DFT results

crystal	method	P-L bond length in the reactant (L = leaving ligand, bound through I) [angstrom]	sum of Wiberg-Mayer bond orders to the leaving ligand	relaxed stretching force constant of the bond being broken [N/m]	Bader charge of the leaving ligand in the reactant [e]	electronic dissociation energy to unrelaxed fragments [kJ mol⁻¹]
gas-phase reaction PI3 → PI2 + I	PBE0-D3(BJ)	2.448	0.99	157	-0.13	214